Simulation summary

Calculations on Pd5Pt5Cu2 (space group C2/m) with r2SCAN yield a principal EFG component Vzz at the Cu site of -0.62 ×10²¹ V/m², a copper electric field gradient (EFG) asymmetry parameter of 0.93, a magnitude of the Cu quadrupole coupling constant of 3.32 MHz and a highest Cu NQR frequency of 1.89 MHz.